Computed values

With LAK, we obtain for MgNi2Sn (space group Fm-3m) (r2SCAN structure) a ballistic conductance per area (across the (001) plane) of 0.892 ×10¹⁵ S/m², a ballistic conductance per area (across the (110) plane) of 0.909 ×10¹⁵ S/m² and a ballistic conductance per area (across the (111) plane) of 0.934 ×10¹⁵ S/m². Calculations on hexagonal LiAuSn (space group P6₃/mmc) (r2SCAN structure) with r²SCAN yield a ballistic conductance per area (across the (0001) plane) of 0.645 ×10¹⁵ S/m², a ballistic conductance per area (across the (10-10) plane) of 0.488 ×10¹⁵ S/m², a ballistic conductance per area (across the (11-20) plane) of 0.488 ×10¹⁵ S/m² and a ballistic conductance per area (across the (10-11) plane) of 0.583 ×10¹⁵ S/m².